Computed values

compound  symmetry  method  result
trigonal TiV₈W₃  #156  r²SCAN  N(E_F) including spin-orbit coupling 0.54 per eV per atom; cohesion energy calculated with SO coupling 5.41 eV atom⁻¹
Hf2Ti3Si4  P21/c  r²SCAN  N(E_F) including spin-orbit coupling 0.53 per eV per atom; cohesion energy calculated with SO coupling 5.86 eV atom⁻¹
orthorhombic Tb₂Ir₃Ge₅  #72  r²SCAN  N(E_F) including spin-orbit coupling 0.33 per eV per atom
Ba3Pt2Au3  Cmcm  r²SCAN  N(E_F) including spin-orbit coupling 0.23 per eV per atom
orthorhombic NiPd₃Sb₂  #72  r²SCAN  N(E_F) including spin-orbit coupling 0.67 per eV per atom
Sr2Pd2Pt2P3  I-4m2  r²SCAN  N(E_F) including spin-orbit coupling 0.35 per eV per atom
UTl3  Pm-3m  r²SCAN  N(E_F) including spin-orbit coupling 0.70 per eV per atom
tetragonal Ca₂Sc₂Bi₂S  #139  r2SCAN+rVV10  N(E_F) including spin-orbit coupling 0.74 per eV per atom
MgZrAu2Ga2  P-6m2  r²SCAN  N(E_F) including spin-orbit coupling 0.25 per eV per atom
orthorhombic Ce₂TiTaN₅  #36  r²SCAN  N(E_F) including spin-orbit coupling 0.52 per eV per atom
monoclinic Ca₃Ag₃Sn  #12  r²SCAN  N(E_F) including spin-orbit coupling 0.48 per eV per atom
orthorhombic HfZr₂RhAu₂Al₃  #38  r²SCAN  N(E_F) including spin-orbit coupling 0.44 per eV per atom